When Cl3 I1 Pd1 Rb2 (space group Amm2) is calculated with r2SCAN+rVV10, the calculated least direct gap with spin-orbit coupling is 1.14 eV.

When CsKCu2I4 (space group I222) is calculated with r2SCAN+rVV10, the calculated least direct gap with spin-orbit coupling is 2.76 eV.

We ran r2SCAN+rVV10 on La1 Rb2 Te4 Y1 (space group P2/m) and found that its calculated least direct gap with spin-orbit coupling is 1.50 eV.

When Hg1 I3 Sc1 (space group C2/m) is calculated with r2SCAN+rVV10, the calculated least direct gap with spin-orbit coupling is 1.91 eV.